DFT results

We ran PBEsol on the band of the antisymmetric deformation of CH3 bonded to N (2 modes per cell) at the reacting site after the step (O)2Hf(NEtMe)2* + H2O → (O)2Hf(NEtMe)(OH)* + HNEtMe (earlier: Hf(NEtMe)4 binds at O-H and loses NEtMe as HNEtMe, then the grafted group loses NEtMe as HNEtMe to another O-H) on amorphous SiO2 with 4.1 OH/nm² (lateral cell size 1.5 nm²) (remark: not checked against measurements; one small patch, and a learned potential made the glass; the product may have lower forms; rough, from few k-points) and found that its infrared intensity per cell, sum of the two in-plane polarizations is 16 km/mol. When the band of the Ge-Si stretch of SiH3 bonded to Ge (one mode per cell) at the reacting site after the step Si2H6(g) → SiH3* + SiH3* (at neighbouring atoms of two dimers in one row (bare Si and bare Ge)) on otherwise H-covered Si(001)-2×1 (2.4 nm² cell) is calculated with PBEsol (remark: not checked against measurements; the product may have lower forms; less sure, as it couples to atoms that were held), the IR band intensity per simulation cell (electric field along the surface normal) is 0.0 km/mol. When the band of the C-C stretch of CH2 bonded to C and Si (mixed with the C-C stretch of CH3 bonded to C; rock of CH3 bonded to C; the lower in wavenumber of 2 such; one mode per cell) at the reacting site after the step N-H* + Si(nPr)(OMe)3 → N-Si(nPr)(OMe)2* + MeOH on β-Si3N4(0001) with 6.0 NH2/nm² and 6.0 NH/nm² (lateral cell size 1.5 nm²) is calculated with PBEsol (remark: not checked against measurements; the product may have lower forms; rough, from few k-points), the infrared intensity per cell, sum of the two in-plane polarizations is 17 km/mol.